Computed values

Crystal & Symmetry & Case & measured & Method & Remark & Surface formation energy [J/m2] \\
\hline
RuNiGe2 & P21 & (100) surface, 14.3 Å film & - & PET-OMat-S (machine-learned potential) & - & 1.33 \\
alpha-PbO2-type SnO2 & Pbcn & (001) surface, 10.5 Å film & - & LDA & doubtful: it includes the strain energy of another functional's geometry & 1.82 \\
BiCuSCl2(100) surface & Cmcm, No. 63 & 6.0 Å film & - & r2SCAN+D3(BJ) & doubtful: it includes the strain energy of another functional's geometry & 0.55 \\
ilmenite-type ZnTiO3 & R-3 & (0001) surface, 13.8 Å film & - & PBE+U & doubtful: it includes the strain energy of another functional's geometry & 0.76 \\
Cu3Mg(11-20) surface & R-3m, No. 166 & 4.1 Å film & - & PBEsol & - & 1.24 \\
AlInN2(010) surface & Cm, No. 8 & 5.0 Å film & - & BLYP+D3 & doubtful: it includes the strain energy of another functional's geometry & 2.00 \\
CuNi(100) surface & C2/m, No. 12 & 16.2 Å film & - & PBEsol & - & 1.99 \\
NiAuSb2(11-20) surface & P-3m1, No. 164 & 6.3 Å film & - & PBE & - & 0.67 \\
ditantalum silicide(101) surface & I4/mcm, No. 140 & 9.7 Å film & - & PBEsol & - & 2.87 \\
TaNbC2 & P-6m2 & (11-20) surface, 9.1 Å film & - & PET-OMAD-S (machine-learned potential) & - & 2.53 \\
L12 MnPt3(111) surface & - & 6.8 Å film & - & MACE-MPA-0 (machine-learned potential) & - & 1.64 \\
B1 zirconium(III) nitride(001) surface & - & 11.5 Å film & - & optB88-vdW & doubtful: it includes the strain energy of another functional's geometry & 1.74 \\
rutile titanium(IV) oxide(101) surface & - & 7.4 Å film & TiO2 (rutile, P42/mnm): mean surface energy 2.2 J/m² (surface enthalpy) & AM05 & doubtful: it includes the strain energy of another functional's geometry & 1.21 \\
PbLiOI(010) surface & C2/m, No. 12 & 6.1 Å film & - & MACE-MPA-0 (machine-learned potential) & - & 0.23 \\
monoclinic trinickel tetraselenide(001) surface & - & 15.8 Å film & - & PBEsol & - & 1.03 \\
Ag3Au(0001) surface & P6_3/mmc, No. 194 & 7.1 Å film & - & PBEsol & - & 1.02 \\
Bi2In2Eu(10-10) surface & P-3m1, No. 164 & 13.9 Å film & - & PET-OMat-S (machine-learned potential) & - & 0.44 \\
GaCu2ScO4(11-20) surface & P-3m1, No. 164 & 7.7 Å film & - & r2SCAN+D3(BJ) & - & 1.32 \\
NbNiSi & F-43m & (110) surface, 6.0 Å film & - & r2SCAN & doubtful: it includes the strain energy of another functional's geometry & 1.98 \\
corundum-type In2O3 & R-3c & (0001) surface, 9.7 Å film & - & r2SCAN & - & 1.36 \\
Ti3SeS2(010) surface & Cm, No. 8 & 8.2 Å film & - & r2SCAN & doubtful: it includes the strain energy of another functional's geometry & 1.60 \\
GeSi2C2Sn(010) surface & Cm, No. 8 & 3.4 Å film & - & PBEsol & - & 0.94 \\
Ta3Ge4Si2 & C222 & (001) surface, 20.0 Å film & - & PBE & doubtful: it includes the strain energy of another functional's geometry & 1.66 \\
Al3CuNiPt(110) surface & P4mm, No. 99 & 6.3 Å film & - & SevenNet-l3i5 (machine-learned potential) & - & 1.11 \\